formula & symmetry & experiment & method & E$_{f}$ [eV atom⁻¹] \\
\hline
GaYBa$_{2}$Te$_{5}$ & Cmc2$_{1}$, #36 & - & r2SCAN+D4 & -1.6 \\
Be4Si2O7(OH)2 & Cmc21 & - & optB86b-vdW & -2.6 \\
stannite ZnCu$_{2}$GeSe$_{4}$ & - & - & AM05 & -0.3 \\
Cu3Au-type Pt$_{3}$Cr & - & - & vdW-DF-cx & -0.2 \\
ZnEu$_{2}$Ge$_{2}$OS$_{6}$ & P$\bar{4}$2$_{1}$m, #113 & - & optB88-vdW & -1.3 \\
PbFeO(BO3) & Pnma & - & vdW-DF2 & -1.9 \\
beta-K2SO4-type Ba$_{2}$SiO$_{4}$ & - & formation enthalpy = -2287.8 kJ/mol (298 K) & rev-vdW-DF2 & -3.2 \\
ThOSe & P4/nmm, #129 & - & PBE0 & -3.2 \\